| Compound | Case | Theory | Remark | Gibbs energy of the reactant complex relative to the separated reactants (25 °C) [kJ/mol] | Gibbs energy of the first transition state relative to the separated reactants (Si-O forms, 25 °C) [kJ/mol] | Gibbs energy of the first intermediate relative to the separated reactants (adduct, 25 °C) [kJ/mol] | Gibbs energy of the second transition state relative to the separated reactants (3 H transfers, 25 °C) [kJ/mol] | Gibbs energy of the second intermediate relative to the separated reactants (adduct, 25 °C) [kJ/mol] | Gibbs energy of the third intermediate relative to the separated reactants (adduct, 25 °C) [kJ/mol] |
|---|---|---|---|---|---|---|---|---|---|
| the aqueous cleavage of the Si-N bond of Si(NH2)3-NH2 (a cluster model of silicon nitride) by H3PO4 | 4 further explicit waters, etchant at 1 mol/L, associative path | ωB97M-V/SMD//B3LYP-D4 | this method missed its lab check | -10.8 | 7.9 | -21.2 | -17.0 | -80.1 | -66.1 |